ScRhCuAl (space group F-43m) by r²SCAN → volume-normalised absorption cross-section of a small spherical particle in water over 400–700 nm 20 μm²/μm³, volume-normalised absorption cross-section of a small spherical particle in water over 700–1350 nm 6.8 μm²/μm³
HfZr₂TiCu₂ (space group P4mm) by r²SCAN → bare plasma frequency ωpl 3.25 eV, rms band velocity at the Fermi level 3.60 ×10⁵ m/s, ρ0 × λ 18.2 ×10⁻¹⁶ Ω m², minimum plasma frequency 2.63 eV, maximum Drude plasma frequency 3.53 eV, ρλ along the most favorable axis 15.3 ×10⁻¹⁶ Ω m²
Nb₄Fe₄Si₇ (space group I4/mmm) by r²SCAN → orbital-resolved DOS at EF for Nb 4d (eV⁻¹ per Nb atom) 0.89, orbital-resolved DOS at EF for Fe 3d (eV⁻¹ per Fe atom) 0.66, orbital-resolved DOS at EF for Si 3p (eV⁻¹ per Si atom) 0.11
HoPaS₄ (space group P2/m) by r2SCAN+rVV10 → average volume per atom 26.5 A^3/atom
Y₂Ni₃Cu (space group P6₃/mmc) by r²SCAN → hyperbolic bandwidth 0.00 eV, average interband ε₂ between 800 and 2500 nm 49
HfTi₂AlN (space group Cmcm) by r²SCAN → second-order elastic constant C44 99.1 GPa, second-order elastic constant C55 131 GPa, second-order elastic constant C66 135 GPa
Ag₃MnF₈ (space group C222) by r2SCAN+U → magnetisation μ0M 0.12 T, spin polarization P at the Fermi energy 97 %
Pt₂Zn₂Ga (space group P3̄m1) by r²SCAN → hyperbolic bandwidth 0.00 eV, average interband ε₂ between 800 and 2500 nm 28
SrV2O6 (space group P-31m) by r2SCAN shifted to the HSE06 gap → index of refraction at 589 nm for light polarized perpendicular to the c-axis 2.62, c-axis refractive index at 589 nm 2.32
CsRb₂CrCl₈ (space group P2/m) by r2SCAN+U+rVV10 → magnetic moment per atom 0.02 Bohr magnetons per atom
Cu₂PtGa (space group P4/mmm) by r²SCAN → bare Drude plasma energy 7.00 eV, minimum unscreened plasma energy over polarizations 5.76 eV, ħω of the lowest plasmon 16.91 eV, plasmonic figure of merit −ε′/ε″ at 633 nm 0.49, solar-weighted absorptance of an optically thick sample 32 %, luminous transmittance of a 10 nm thick film 32 %
Zr₄RhAg (space group P4/mmm) by r²SCAN → absorptive part of the interband relative permittivity at 0.5 eV 67, absorptive part of the interband relative permittivity at 0.75 eV 60, absorptive part of the interband relative permittivity at 1 eV 34, absorptive part of the interband relative permittivity at 1.25 eV 33, absorptive part of the interband relative permittivity at 1.5 eV 30, absorptive part of the interband relative permittivity at 2 eV 26
AgPbCuO₄ (space group Imma) by r²SCAN → energy offset between the first and second valence bands 0.27 eV
sodium iodate (space group Pnma) by HSE06 → calculated Eg^dir 5.36 eV, calculated band gap with SOC 5.06 eV, calculated smallest same-k valence-to-conduction gap with SOC 5.31 eV
BaCaLa₂Ir (space group P4/mmm) by r²SCAN → absorptive part of the interband relative permittivity at 3 eV 8.5, absorptive part of the interband relative permittivity at 5 eV 4.0
NiCu₃ (space group Cmmm) by r²SCAN → magnetic moment per atom 0.08 Bohr magnetons per atom